DFT results

## Hf<sub>2</sub>ZrTaSi<sub>2</sub> [Fmm2]
r²SCAN results
e-ph coupling constant: 0.281
electron mean free path at room temperature: 7.920 nm

## Ca<sub>2</sub>Ge<sub>4</sub>AsP<sub>3</sub> [Pm]
LDA results
cell volume per atom: 20 A^3/atom

## VPdNi [P-6m2]
PET-OMat-S (machine-learned potential) results
cell volume per atom: 13 A^3/atom

## Ba<sub>2</sub>Ca<sub>2</sub>As<sub>2</sub>O [I4/mmm]
SCAN results
formation enthalpy: -2.0 eV atom⁻¹